r²SCAN+rVV10 gives tetragonal lanthanum tin sulfide La4SnS3 (I4/mmm) an ε″ (interband, 0.5 eV) of 21, an ε″ (interband, 0.75 eV) of 9.4, an ε″ (interband, 1 eV) of 5.5, an ε″ (interband, 1.25 eV) of 6.7, an ε″ (interband, 1.5 eV) of 6.6 and an ε″ (interband, 2 eV) of 7.4.